Ti2In5 (No. 127)
functional: r2SCAN+rVV10
mass per unit volume: 7.46 g/cc
energy relative to competing phases: -96 meV atom⁻¹
atomization energy per atom: 3.56 eV/atom
DOS at the Fermi level: 0.38 per eV per atom

SrZnSn (No. 194)
functional: r²SCAN
mass per unit volume: 5.33 g/cc
energy relative to competing phases: -47 meV atom⁻¹
atomization energy per atom: 2.80 eV/atom
DOS at the Fermi level: 0.13 per eV per atom

NaNbSiO5 (No. 9)
functional: r²SCAN
mass per unit volume: 3.80 g/cc
energy relative to competing phases: -11 meV atom⁻¹
atomization energy per atom: 6.15 eV/atom

ReTeS (F-43m)
functional: r²SCAN
mass per unit volume: 8.83 g/cc
atomization energy per atom: 4.70 eV/atom

Bi2Ti2Po2S3 (No. 187)
functional: rev-vdW-DF2
mass per unit volume: 7.68 g/cc
DOS at the Fermi level: 0.69 per eV per atom

YbMg2 (P63/mmc)
functional: r²SCAN
mass per unit volume: 4.57 g/cc
atomization energy per atom: 1.94 eV/atom
DOS at the Fermi level: 0.929 per eV per atom

Th2Os3Al9 (Cmcm)
functional: r²SCAN
mass per unit volume: 8.75 g/cc
energy relative to competing phases: 15 meV atom⁻¹
atomization energy per atom: 5.50 eV/atom
DOS at the Fermi level: 0.36 per eV per atom

NaI·2H2O (No. 2)
functional: r2SCAN+rVV10
mass per unit volume: 2.61 g/cc
energy relative to competing phases: -6 meV atom⁻¹
atomization energy per atom: 3.38 eV/atom
expt.: density = 2.448 g/cm³ (given as specific gravity)

MgPo6Te2 (P4/nmm)
functional: r²SCAN
mass per unit volume: 7.57 g/cc
energy relative to competing phases: 84 meV atom⁻¹
atomization energy per atom: 2.31 eV/atom
DOS at the Fermi level: 0.38 per eV per atom

Ru2BH (No. 194)
functional: GGA-PBEsol
mass per unit volume: 10.02 g/cc
DOS at the Fermi level: 0.67 per eV per atom

Mn2Fe2BeB4 (No. 71)
functional: r²SCAN
mass per unit volume: 5.88 g/cc
atomization energy per atom: 5.22 eV/atom
DOS at the Fermi level: 0.281 per eV per atom

AcCuOS (Cmme)
functional: r2SCAN+D4
mass per unit volume: 7.28 g/cc
energy relative to competing phases: 25 meV atom⁻¹